compound  case  theory  remark  result
Ga dangling bond (backed by two As and one O) with Ge in place of the Ga near the interface of Al2O3 on cation-terminated In0.5Ga0.5As(001)  0.3 Å into the In0.5Ga0.5As from interface 2, the lower cation-terminated (001) face of In0.5Ga0.5As against Al2O3  HISS  one site in one model; the defect moves or rebonds away from this site; the same calculation in HSE06 missed its lab check  thermodynamic charge-state transition energy (+2/+1) from the valence band top of In0.5Ga0.5As 0.21 eV; thermodynamic charge-state transition energy (+1/0) from the valence band top of In0.5Ga0.5As 0.27 eV
a P vacancy with added H near the interface of pseudomorphic In0.5Ga0.5As on InP(001)  2.3 Å into the InP from interface 1  TASK  one site in one model; the same calculation in HSE06 missed its lab check  thermodynamic charge-state transition energy (+2/0) from the valence band top of In0.5Ga0.5As 0.12 eV